{"compound": "cubic AuAl2", "space_group": "Fm-3m, no. 225", "system": "one F atom captured by the Al monovacancy, nearest neighbors of F: 1 Al", "method": "PBEsol on rescaled r2SCAN geometries", "remark": "not checked against measurements; it has a very soft mode at the vacancy, so its vibrations are rough", "vacancy trap binding energy for the fluorine interstitial (attraction positive, r2SCAN ZPVE included) [eV]": 0.90}
{"compound": "hexagonal TaN", "space_group": "P-62m, no. 189", "system": "one F atom captured by the N monovacancy, nearest neighbors of F: 5 Ta", "method": "RPBE on rescaled r2SCAN geometries", "remark": "not checked against measurements", "E_b of interstitial F to the vacancy (no ZPE, E_b > 0 for attraction) [eV]": 0.25, "vacancy trap binding energy for the fluorine interstitial (attraction positive, r2SCAN ZPVE included) [eV]": 0.30}